When a film, in (001) orientation, of ScTiSi (about 7 Å thick (on the ordered crystal's own axes)) is calculated with DFT (PBEsol), the vacuum work function is 3.16 eV.
We ran DFT (PBEsol) on the MoPAs(110) surface [C2/m] (11.8 Å film) and found that its vacuum work function is 4.77 eV.
We ran DFT-LDA on the (110) surface of B2 ScAg [Pm-3m] (12.0 Å film) and found that its vacuum work function is 3.28 eV.
When the (110) surface of WRu3Si2 [P4/mmm] (8.1 Å film) is calculated with DFT-LDA, the vacuum work function is 5.05 eV.
When the Y₂Ge₃(001) surface [Immm] (12.5 Å film) is calculated with HSE06 hybrid DFT, the vacuum work function is 2.11 eV.
We ran HISS on the CaPdNiP₂(100) surface [I4̄m2] (6.0 Å film) (remark: doubtful) and found that its vacuum work function is 3.93 eV.
We ran r2SCAN meta-GGA on the ScPdAg(010) surface [Cmcm] (13.7 Å film) and found that its vacuum work function is 4.13 eV.
When the Ti₂MoCu(110) surface [P4/mmm] (4.5 Å film) is calculated with DFT-LDA, the vacuum work function is 4.13 eV.
When the (001) surface of YRuO4 [P21/c] (10.8 Å film) is calculated with optB88-vdW, the vacuum work function is 4.60 eV.
When the (001) surface of LaAu4 [I4/mmm] (4.8 Å film) is calculated with r2SCAN meta-GGA (remark: doubtful), the vacuum work function is 3.98 eV.
We ran DFT (PBEsol) on the Mg₂Ag₃In(010) surface [Cmmm] (20.8 Å film) (remark: doubtful) and found that its vacuum work function is 4.30 eV.
When the Nb₅AlSn₂(101) surface [I4/mcm] (6.9 Å film) is calculated with DFT (PBEsol), the vacuum work function is 4.07 eV.
We ran DFT (PBEsol) on Te_Bi× (next to 2 Se and 4 Te) in a sheet of Bi₂Sb₄SeTe₈ (30-atom cell) (remark: doubtful) and found that its vacuum work function is 4.51 eV.
We ran r2SCAN meta-GGA on the (010) surface of HfNb3C2N2 [Cm] (4.6 Å film) and found that its vacuum work function is 3.87 eV.
We ran optPBE-vdW on the ZrAuGa(112̄0) surface [P6₃mc] (6.5 Å film) and found that its vacuum work function is 4.67 eV.
We ran r2SCAN-L on the V₅Ge(010) surface [Cmmm] (18.4 Å film) and found that its vacuum work function is 4.86 eV.